Computed values

crystal  symmetry  system  method  remark  result
TiNbPd4  Cmmm  -  WC  doubtful: it includes the strain energy of another functional's geometry  energy of mixing from NbPd2 and TiPd2 in the I4/mmm structure -11.99 meV/atom
Co3Ni  Pm-3m  -  HISS  doubtful: the cell isn't fully relaxed  volume 12 Å³/atom
CuGeSbTe  R3m  +3.6% shear strain between [0001] and [11-20]  r2SCAN  -  mean distance to the nearest neighbour 2.559 Å; shortest distance from Cu to its first shell of neighbours 2.532 Å; longest distance from Cu to its first shell of neighbours 2.555 Å
LaYBi2  R-3m  -  HSE06  -  elastic constant C33 82.64 GPa; elastic constant C44 44.61 GPa; Poisson's ratio (Hill average) 0.255; longitudinal speed of sound in a polycrystal 3.506 km/s; transverse speed of sound in a polycrystal 2.011 km/s; elastic Debye temperature 205.6 K